Calculated properties

a two-atom system of uncharged Ge and As in free space (lab energies for As on stationary Ge, classical scattering off the repulsive wall of the lowest electronic state found) was studied in scalar-relativistic r²SCAN (remark: not checked against measurements), where its S_n at 203 eV equals 384 eV Å², its S_n at 609 eV equals 726 eV Å², its S_n at 2032 eV equals 1370 eV Å² and its S_n at 6095 eV equals 2110 eV Å².